When K3RbCd4Cl12 [#229] is calculated with MACE-MPA-0 (machine-learned potential), the energy of formation is -1.54 eV per atom.